r2SCAN predicts that a Ga atom (with a share of the trapped electrons; neighbours O at 1.89, 1.90 and 2.06 Å; nearest metal Zn at 2.42 Å; 3.33 Å from the defect) at interstitial H (charge -1; as a hydroxyl; nearest metals Ga at 2.4 Å, Zn at 2.4 Å, Zn at 2.8 Å, Zn at 3.0 Å and Zn at 3.1 Å) in amorphous Ga-Zn oxide (Ga:Zn = 1:5) (remark: not checked against measurements; a learned potential made the glass; metals trap two of the electrons, and in HSE06 such forms are almost never as stable as charge +1; includes a lasting rearrangement of the glass; without the cell's charged background, about 0.2 eV higher per unit of positive charge; with the core hole its sign may differ) has an initial-state Ga 1s binding energy relative to the average for gallium in the defect-free film of 0.13 eV and a Ga 1s binding energy shift in the initial-state approximation, relative to the same atom without the defect of 0.11 eV. r²SCAN on HSE06 geometries gives Ga on Al's site next to a vacancy of O in θ-Al2O3 (C2/m) (charge +1, spin 1/2, on the Al site with 4 O at a mean 1.77 Å and the O site with 3 Al at a mean 1.83 Å, about Cs symmetry, nucleus: O with 2 Al at 1.75 to 1.87 Å and 1 Ga at 1.83 Å, 1.83 Å from the atom with the most spin, mean of 2 alike) (remark: this charge is never the stable one) a C_Q(¹⁷O) of 4.93 MHz and a local spin population from Voronoi analysis of 0.067 electrons. PW6B95-D3(BJ)//ωB97X-D3(BJ) gives gaseous Co(SiHCl2)Cl (remark: a ground state's spin is unsure) a spin-state splitting ΔE_DQ = E(doublet) − E(quartet) of 20.5 kJ/mol. r²SCAN+rVV10 predicts that the band of the bend of OH bonded to Si (mixed with the Si-O stretch of OH bonded to Si; motion of the slab's own bonds; the higher in wavenumber of 2 such; one mode per cell) at the reacting site before the step O-HfCl3* + O → O-HfOCl2* + Cl (earlier: HfCl4 binds at O-H and loses Cl as HCl) on alpha-cristobalite SiO2 (101) surface carrying 4.9 × 10¹⁴ single silanols/cm² (simulation cell of 1.6 nm²) has a contrib. of named motion to band of 47 %. r²SCAN+rVV10 gives initially bare Rh(100), after adsorbing 10.5 Cl per nm² (1.15 nm² cell) (remark: its electronic state is in doubt; r2SCAN+rVV10's magnetism here may be an artefact) a mean net atomic charge (Bader) before modification, surface Rh that gains 2 added Cl neighbors of -0.04 e, an average Bader charge on surface Rh atoms with 2 added Cl, after surface modification of 0.26 e, a mean d(Rh–Rh) of intact back bonds, pre-modification, surface Rh receiving 2 added Cl of 2.650 Å and a mean Rh–Rh back-bond length after modification, intact back bonds of surface Rh bonded to 2 added Cl of 2.673 Å. HSE06 on r²SCAN geometries predicts that Se-doped AlN (P63mc, 6.25% of N sites substituted, 3.0×10²¹ cm⁻³) (periodic dopants in the neutral charge state, lattice vectors of the r2SCAN-relaxed undoped host, spin-orbit effects omitted) (remark: not checked against measurements; the structure may be peculiar to so small a cell) has a calculated mean energy of the lowest majority-spin impurity band in the gap above the valence band edge of 0.22 eV, a calculated low-energy edge of the first majority-channel impurity band in the forbidden gap, referenced to the valence band edge of -0.25 eV, a calculated top of the lowest majority-spin impurity-derived gap band above E_v of 0.57 eV, a lowest in-gap impurity-band filling (majority spin) of 100 %, a percentage of the lowest majority-spin impurity band in the gap residing on Se of 37 % and a percentage of the lowest majority-spin in-gap impurity band on the neighbors of Se of 10 %. r²SCAN+rVV10//rev-vdW-DF2 predicts that the H2* → 2H* step on Ru(0001) precovered with methylcyclopentadienyl (MeCp) at 2.5 per nm² (A = 1.59 nm²) (remark: the same calculation in rev-vdW-DF2 missed its lab check on clean surfaces' barriers; an adsorbed state may be short-lived) has a forward activation barrier from the adsorbed reactant of 0.00 eV. HSE06 gives the complex formed by beryllium replacing silicon and chlorine replacing carbon in 4H-SiC (hexagonal (h) C site and quasicubic (k) Si site, spin moment 0 μB (q = +1) and 1 μB (q = 0), metastable at q = +1) (remark: depends on the cell's size; such values missed their lab check) an energy released on relaxing charge state +1 from the equilibrium geometry of charge state 0 to its own of 0.70 eV, a Huang–Rhys factor S for relaxation in charge state +1 from the geometry of charge state 0 of 13, an effective vibrational energy ħΩ of the charge +1 state along the +1/0 configuration coordinate of 51 meV, an energy released on relaxing charge state 0 from the equilibrium geometry of charge state +1 to its own of 0.43 eV, a Huang–Rhys factor S for relaxation in charge state 0 from the geometry of charge state +1 of 8.1 and an effective vibrational energy ħΩ of the charge 0 state along the +1/0 configuration coordinate of 46 meV. r2SCAN predicts that Zn at the Σ11 (113)[1-10] symmetric tilt grain boundary in bcc Mo (most stable solute configuration, Γ = 1/0.99 atoms/nm²) has a shortest Zn–Mo interatomic distance involving the solute of 2.54 Å, a Bader charge on the Zn solute atom of -0.44 e and a Voronoi volume of the Zn solute of 14.6 Å^3. binary-encounter-Bethe (BEB) theory on G0W0 levels//ωB97X-D3(BJ) predicts that gaseous [LiI]2 (name: lithium iodide dimer) (remark: not checked against measurements) has an ionization rate constant K_iz for Maxwellian electrons at T_e = 2 eV of 1.2e-15 m³/s, an ionization rate constant K_iz for Maxwellian electrons at T_e = 3 eV of 7.8e-15 m³/s, an ionization rate constant K_iz for Maxwellian electrons at T_e = 5 eV of 4e-14 m³/s and an ionization rate constant K_iz for Maxwellian electrons at T_e = 10 eV of 1.6e-13 m³/s. ωB97M-V/C-PCM//B3LYP-D4 predicts that the cleavage of the In–P bond by HF in water for the In(OH)2(H2O)-PH2 cluster model of InP (1 further explicit water, etchant at 1 M, pathway in which the metal is attacked first by the new group) (remark: this method missed its lab check; includes the metal's uptake of water; the metal may hold too few waters) has a Gibbs energy change ΔG for forming the prereaction complex from the separated reactants at 25 °C of -18.9 kJ/mol, a free energy of TS1 (H transfer) relative to isolated reactants at 25 °C of 65.3 kJ/mol, a G_rel(INT1), separated-reactant reference, intact bond and no new group other than water on the metal, 25 °C of 27.7 kJ/mol, a free energy of the second transition state (formation of the In–F bond) relative to the isolated reactants at 25 °C of 59.7 kJ/mol, a free energy of intermediate 2, with the bond unbroken and a new non-aqua ligand on the metal centre, relative to the isolated reactants at 25 °C of -1.6 kJ/mol and a G(TS3, In-P breaking) − ΣG(isolated reactants) at 25 °C of 1.4 kJ/mol. LAK ΔSCF on r²SCAN geometries gives an In atom (with a share of the trapped electrons; neighbours O at 2.17, 2.31, 2.37 and 2.47 Å; nearest metal Zn at 3.21 Å; 1.79 Å from the defect) at an O vacancy with one H 2.6 Å away (charge -1; as H on metal; the missing O was bonded to 3 In and 1 Zn; the metals nearest to the vacant site are In at 1.8 Å, Zn at 2.3 Å, In at 2.3 Å, In at 2.6 Å and Zn at 2.8 Å) in a-In–Ga–Zn–O with cation ratio In:Ga:Zn = 2:1:3 (remark: not checked against measurements; a learned potential made the glass; it may ionize in a larger cell; metals trap two of the electrons, and in HSE06 such forms are almost never as stable as charge +1; without the cell's charged background, about 0.2 eV higher per unit of positive charge) an In 3d XPS binding energy shift vs. the mean over In atoms in the defect-free film of -0.62 eV.